Computed values

transition-state theory on ωB97M-V//r²SCAN+rVV10 predicts that MoOCl4 adsorbed on a-SiO2 surface terminated by 4.1 Si-CH3 nm⁻² (1.45 nm² surface unit cell, gas-phase pressure of 10 Pa) (remark: not checked against measurements; one patch of a glass that a learned potential made; the slab may have a lower form) has a base-10 logarithm of the equilibrium fractional coverage of the intact adsorbate at 250 °C, without reactions of -7.3. transition-state theory on r²SCAN+rVV10 predicts that tetraisopropoxohafnium adsorbed on a full inhibitor layer of acetic acid (bound by AcOH + NH2* → C2H3O2* + NH3; 4.3 per nm²), less one molecule per cell, on amorphous Si3N4 with 4.3×10¹⁴ cm⁻² NH2 and 4.3×10¹⁴ cm⁻² NH (1.16 nm² surface unit cell, gas-phase pressure of 10 Pa) (remark: not checked against measurements; crowded by its periodic images; one patch of a glass that a learned potential made; the slab has a lower form; with estimated vibrations) has a base-10 logarithm of the equilibrium fractional coverage of the intact adsorbate at 250 °C, without reactions of -6.0. transition-state theory on rev-vdW-DF2//r²SCAN+rVV10 predicts that Mo(C6H6)2 adsorbed on a full inhibitor layer of (dimethylamino)trimethylsilane (bound by SiMe3(NMe2) → SiC5H14N* + ½ H2; 2.0 per nm²) on clean W(110) (1.48 nm² surface unit cell, gas-phase pressure of 10 Pa) (remark: not checked against measurements; a structure isn't fully relaxed; it binds more strongly between the inhibitors; rates may be too high at low temperature; the adsorbed precursor has a lower state, perhaps behind a barrier; with estimated vibrations) has a base-10 logarithm of the equilibrium fractional coverage of the intact adsorbate at 250 °C, without reactions of -9.0. transition-state theory on ωB97M-V//r²SCAN+rVV10 predicts that Mo(CO)6 adsorbed on a full inhibitor layer of pyridine (bound by pyridine → pyridine*; 0.9 per nm²) on a-Al2O3 (7.2 OH/nm²) (1.11 nm² surface unit cell, gas-phase pressure of 10 Pa) (remark: not checked against measurements; one patch of a glass that a learned potential made; the slab has a lower form; with estimated vibrations) has a base-10 logarithm of the equilibrium fractional coverage of the intact adsorbate at 250 °C, without reactions of -4.3. transition-state theory on rev-vdW-DF2//r²SCAN+rVV10 predicts that RuO4 adsorbed on a full inhibitor layer of 1,3-dimethylimidazol-2-ylidene (bound by IMe → C5H7N2* + ½ H2; 3.8 per nm²) on clean Ru(0001) (1.57 nm² surface unit cell, gas-phase pressure of 10 Pa) (remark: not checked against measurements; the adsorbed precursor is ionized, so this holds only at about one per cell; with estimated vibrations) has a base-10 logarithm of the equilibrium fractional coverage of the intact adsorbate at 250 °C, without reactions of 0.0.